With r2SCAN meta-GGA, we obtain for Ba8Pt4Sc3O18 (Pm-3m, #221) a net magnetic moment of 0.03 μB per atom.
With r2SCAN meta-GGA, we obtain for BaPt2In9 (P6/mmm) an electrons per atom (filled shells, In 5p) of 2.0 and a band centre from the Fermi level (filled shells, In 5p) of -3.74 eV.